DFT results

slab model of the monoclinic Hf0.5Zr0.5O2 (001) surface (P21/c, free-standing, 6 cation layers), Hf/Zr alternating plane by plane, εxx = εyy = +3%, unpassivated; r2SCAN+rVV10 (remark: not checked against measurements; the k-mesh can miss a band edge); bulk-referenced electron affinity (average of the two surfaces) 3.25 eV
slab model of the monoclinic ZrO2 (001) surface (P21/c, free-standing, 8 cation layers), in-plane lattice constants optimized, areas taken before relaxation, unpassivated; HSE06 on r2SCAN+rVV10 geometries (remark: not checked against measurements; the k-mesh can miss a band edge); bulk-referenced electron affinity (average of the two surfaces) 3.32 eV